| formula | functional | remark | film electronic permittivity (out-of-plane) |
|---|---|---|---|
| SrTiO$_3$ (110) (Pm-3m) (distorted by relaxation)/RuO$_2$ (100) (P4$_2$/mnm) | r²SCAN+rVV10 | this method missed its lab check | 5.53 |
| BN (0001) (P6$_3$/mmc)/Co (0001) (P6$_3$/mmc) | r²SCAN+rVV10 | this method missed its lab check | 2.72 |